Simulation summary

At the PBEsol level, a neutral Hg vacancy (V_Hg) in NiHgF6 in #148 (32-atom cell) shows a net μ_spin per cell of 2 μB and a largest single-site spin moment (m_max) of 0.259 μB.

According to PBEsol, substitutional Cd on the Li site (Cd_Li) in Li2MnBr4 in #65 (1 in 8) (remark: doubtful) has a net μ_spin per cell of 19 μB.

According to PBEsol, a neutral Sc vacancy (V_Sc) (site 3 of 3) in YSc6InN8 in #123 (32-atom cell) (remark: doubtful) has a net μ_spin per cell of 0.190 μB and a largest single-site spin moment (m_max) of 0.032 μB.

At the r2SCAN level, a neutral Mo vacancy (V_Mo) (next to 6 S) in Mo3S3Se2Te in #156 (36-atom cell) (remark: doubtful: the moment doesn't fit the electron count, so bands are partly filled on this k-mesh) shows a net μ_spin per cell of 2.982 μB and a largest single-site spin moment (m_max) of 0.272 μB.

According to GAM, Mo4Cr2S4AsSe7 in Pm (close pair) (remark: doubtful: the moment doesn't fit the electron count, so bands are partly filled on this k-mesh) has a net μ_spin per cell of 8.625 μB and a largest single-site spin moment (m_max) of 2.760 μB.

At the MVS level, a neutral Ca vacancy (V_Ca) in CaMg2PAs in #156 (45-atom cell) (remark: doubtful: the moment doesn't fit the electron count, so bands are partly filled on this k-mesh) shows a net μ_spin per cell of 1.248 μB and a largest single-site spin moment (m_max) of 0.089 μB.

At the r2SCAN+rVV10 level, substitutional Br on the Te site (Br_Te) in RbK2TeH in #123 (1 in 8) (remark: doubtful) shows a net μ_spin per cell of 1 μB and a largest single-site spin moment (m_max) of 0.036 μB.

At the r2SCAN level, substitutional Cd on the Cu site (Cd_Cu) in CoCuF6 in #12 (1 in 4) shows a net μ_spin per cell of 23 μB and a largest single-site spin moment (m_max) of 3.355 μB.

According to r2SCAN+rVV10, a neutral N vacancy (site 2 of 8) in Sc3GaAl4N8 in Cm (32-atom cell) (remark: doubtful) has a net μ_spin per cell of 0.500 μB and a largest single-site spin moment (m_max) of 0.053 μB.

According to r2SCAN+rVV10, substitutional Ga on the Cd site (Ga_Cd) (site 1 of 2) in MgCd3Te4 in #25 (1 in 12) (remark: doubtful: the moment doesn't fit the electron count, so bands are partly filled on this k-mesh) has a net μ_spin per cell of 0.750 μB and a largest single-site spin moment (m_max) of 0.184 μB.

At the WC level, substitutional N on the O site (N_O) (site 1 of 3) in SnGa2O4 in #40 (1 in 24) shows a net μ_spin per cell of 1 μB and a largest single-site spin moment (m_max) of 0.344 μB.

According to HSEsol, substitutional Ge on the In site (Ge_In) (site 3 of 6) in In6GaP3As4 in #160 (5.56% Ge) (remark: doubtful) has a net μ_spin per cell of 0.000 μB and a largest single-site spin moment (m_max) of 0.000 μB.

According to r2SCAN, substitutional Ni on the In site (Ni_In) in zinc-blende InN (1 in 16) has a net μ_spin per cell of 2.926 μB and a largest single-site spin moment (m_max) of 1.749 μB.

At the optB88-vdW level, neutral Mn on the Cu site (Mn_Cu) in TlCuMnSe2 in #119 (25-atom cell) (remark: not the ground state) shows a net μ_spin per cell of 29 μB and a largest single-site spin moment (m_max) of 4.207 μB.

According to PBEsol+SOC, substitutional Mo on the Al site (Mo_Al) in Sr2AlNbO6 in #225 (1 in 4) has a net μ_spin per cell of 2.99 μB, a largest single-site spin moment (m_max) of 1.823 μB and a maximum absolute local orbital moment of 0.050 μB.

According to BEEF-vdW, substitutional Au on the Hg site (Au_Hg) (site 4 of 4) in Hg7STe6 in #119 (1 in 14) (remark: doubtful) has a net μ_spin per cell of 0.330 μB and a largest single-site spin moment (m_max) of 0.043 μB.

At the PBEsol level, substitutional Sn on the Bi site (Sn_Bi) in Mg2ScBiO6 in #146 (1 in 4) shows a net μ_spin per cell of 1 μB and a largest single-site spin moment (m_max) of 0.128 μB.

According to MS-PBEl, substitutional Hf on the Sr site (Hf_Sr) in BaSr2O in #227 (1 in 16) (remark: doubtful: the moment doesn't fit the electron count, so bands are partly filled on this k-mesh) has a net μ_spin per cell of 5.106 μB and a largest single-site spin moment (m_max) of 0.100 μB.

At the PBEsol level, a neutral Cd vacancy (V_Cd) (site 2 of 2) in Cd2HgS3 in #186 (36-atom cell) (remark: doubtful) shows a net μ_spin per cell of 0.441 μB and a largest single-site spin moment (m_max) of 0.079 μB.

At the rMS-RPBEl level, Cr substituting for Fe in LiFePO4 in Cmcm (1 in 4) shows a net μ_spin per cell of 15.93 μB and a largest single-site spin moment (m_max) of 3.711 μB.

At the HISS level, Ge substituting for Al (site 3 of 4) in Al2PAs in R3 (1 in 16) shows a net μ_spin per cell of 1 μB and a largest single-site spin moment (m_max) of 0.114 μB.

At the r2SCAN level, substitutional Mg on the Si site (Mg_Si) in C40 CrSi2 in #180 (1 in 18) shows a net μ_spin per cell of 2 μB and a largest single-site spin moment (m_max) of 0.398 μB.

According to PBEsol, neutral B in an interstitial position (B_i) in CoAl11 in #164 (48-atom cell) (remark: doubtful) has a net μ_spin per cell of 2.121 μB.

According to r2SCAN+D3(BJ), a neutral Ga vacancy (V_Ga) (next to 1 N) in Ga3NP2 in #44 (30-atom cell) has a net μ_spin per cell of 1 μB and a largest single-site spin moment (m_max) of 0.248 μB.